Calculated properties

formula & symmetry & functional & remark & energy of mixing from Ca2ZnN2 and Ba2ZnN2 in the I4/mmm structure [meV/atom] \\
\hline
barium calcium zinc nitride (Ba3CaZn2N4) & Amm2 & LDA & doubtful: the cell and its end members may not have kept one structure & 68.22 \\